Computed values

According to r2SCAN meta-GGA, ordered Mn5Ge1.5Si1.5 in P-62m has an average energy of a set of vacancies of 1.34 eV.

At the DFT (PBEsol) level, Co2ZnSi in P4/mmm shows an average energy of a set of vacancies of 1.29 eV.

According to r2SCAN meta-GGA, Pd3Ge4 in R-3m has an average energy of a set of vacancies of 0.40 eV.

At the r2SCAN meta-GGA level, MnFeCoNi in F-43m shows an average energy of a set of vacancies of 1.36 eV.

At the r2SCAN meta-GGA level, Zr2Zn2Al in Cmmm shows an average energy of a set of vacancies of 2.08 eV.

At the r2SCAN meta-GGA level, Pd5Au3 in Cmmm shows an average energy of a set of vacancies of 1.06 eV.

According to r2SCAN meta-GGA, Heusler Ni2ZrGa in Fm-3m has an average energy of a set of vacancies of -0.14 eV.

According to r2SCAN meta-GGA, Na3Ba9Rh2 in P-3m1 has an average energy of a set of vacancies of 0.95 eV.

According to r2SCAN meta-GGA, Hf5Ge3 in P63/mcm has an average energy of a set of vacancies of 1.96 eV.

At the r2SCAN meta-GGA level, Au2TlBi2 in C2/m shows an average energy of a set of vacancies of 0.76 eV.

According to r2SCAN meta-GGA, TbNiGe2 in Immm has an average energy of a set of vacancies of 1.17 eV.

According to r2SCAN meta-GGA, CuAu5Si in P4/mmm has an average energy of a set of vacancies of 0.43 eV.

According to r2SCAN meta-GGA, SrCu5Al7 in Imm2 has an average energy of a set of vacancies of 1.14 eV.

At the r2SCAN meta-GGA level, BaAg5In in I-4m2 shows an average energy of a set of vacancies of 0.73 eV.

According to r2SCAN meta-GGA, alpha-ThSi2 has an average energy of a set of vacancies of 0.77 eV.

According to r2SCAN meta-GGA, MnCo7 in Fm-3m has an average energy of a set of vacancies of 1.78 eV.

According to r2SCAN meta-GGA, Ti2MnFe3 in P63/mmc has an average energy of a set of vacancies of 2.14 eV.

According to r2SCAN meta-GGA, Rh4AlGe3 in R3 has an average energy of a set of vacancies of 0.86 eV.

According to r2SCAN+rVV10, CaNi3Al2 in P6/mmm has an average energy of a set of vacancies of 1.77 eV.

At the r2SCAN meta-GGA level, TiRh3 in Pm-3m shows an average energy of a set of vacancies of 2.50 eV.

According to r2SCAN meta-GGA, Hf6Ni7Ga16 in Fm-3m has an average energy of a set of vacancies of 0.32 eV.

According to r2SCAN meta-GGA, Pr2HoSi2 in P4/mbm has an average energy of a set of vacancies of 1.87 eV.

At the r2SCAN meta-GGA level, Tb2Er3Si4 in P21/c shows an average energy of a set of vacancies of 1.57 eV.

At the r2SCAN meta-GGA level, TiAg3 in P4/nmm shows an average energy of a set of vacancies of 1.15 eV.

At the r2SCAN meta-GGA level, MnPdGe in P-62m shows an average energy of a set of vacancies of 0.63 eV.

According to r2SCAN meta-GGA, TmFe3Si2 in P6/mmm has an average energy of a set of vacancies of 2.46 eV.

At the r2SCAN meta-GGA level, LaMgTl in P-62m shows an average energy of a set of vacancies of 1.72 eV.

According to r2SCAN meta-GGA, Nb5Mo in P4/mmm has an average energy of a set of vacancies of 2.82 eV.

At the r2SCAN+rVV10 level, CaRh6Sb4 in P-6m2 shows an average energy of a set of vacancies of 1.33 eV.

At the r2SCAN meta-GGA level, TaMn in Pm-3m shows an average energy of a set of vacancies of 2.44 eV.

According to r2SCAN meta-GGA, Fe4AlSi3 in P4/mmm has an average energy of a set of vacancies of 2.04 eV.

According to r2SCAN meta-GGA, Sr3In3Ga2 in Cmcm has an average energy of a set of vacancies of 1.23 eV.